Simulation summary

| Compound | Space group | Functional | Formation energy [eV/atom] |
|---|---|---|---|
| La$_2$ScAu$_3$Ga$_4$ | P$\bar{4}$m2, tetragonal | DFT-r2SCAN | -0.76 |
| Ba$_3$AcInS$_6$ | R$\bar{3}$c, rhombohedral | r2SCAN+rVV10 | -2.14 |
| hexagonal close-packed platinum | - | DFT-r2SCAN | 0.06 |
| LaGd$_2$Mg$_3$CdIn$_2$ | Amm2, orthorhombic | DFT-r2SCAN | -0.45 |
| K3PrTm2Se6 | C2/m | r2SCAN+rVV10 | -2.03 |
| KCo2RhCl8 | R-3, no. 148 | r2SCAN+U+rVV10 | -1.12 |
| Y$_4$Ru$_3$ | I$\bar{4}$3m, cubic | DFT-r2SCAN | -0.33 |
| BaSrMgRh | R3m, rhombohedral | r2SCAN+rVV10 | -0.17 |
| Ba2MgAg3As4 | P-4m2 | DFT-r2SCAN | -0.69 |
| Rb$_3$Na$_2$Cl$_3$F$_2$ | I4/mmm, tetragonal | r2SCAN+rVV10 | -2.48 |
| LaZnSi | I$\bar{4}$m2, tetragonal | DFT-r2SCAN | -0.69 |
| Hf$_2$MoRu$_5$B$_2$ | P4/mbm, tetragonal | DFT-r2SCAN | -0.62 |
| TlPu$_2$F$_8$ | C2/m, monoclinic | DFT-r2SCAN | -3.69 |
| NbCo$_3$B$_2$ | P6/mmm, hexagonal | DFT-r2SCAN | -0.32 |
| ordered Rb$_{0.5}$Na$_{0.5}$CdCl$_3$ | C2/c, monoclinic | r2SCAN+rVV10 | -1.66 |
| MgMn$_2$(PO$_4$)$_2$F$_2$ | P1, triclinic | r2SCAN+U | -2.58 |